First-principles data

Crystal  Space group  System  Method  Remark  Result
PAsO4  #62  (001) biaxial strain, ε = -0.8%  PBE+D3(BJ)  doubtful  electron effective mass m* 1.17 mₑ
GeSi3O8  P2/m  +2% biaxial strain in the (010) plane  CHGNet 0.3.0 (machine-learned potential)  -  E(ε) − E(0) 7.960 meV per atom; mean in-plane normal stress in the tension-positive convention 7.391 GPa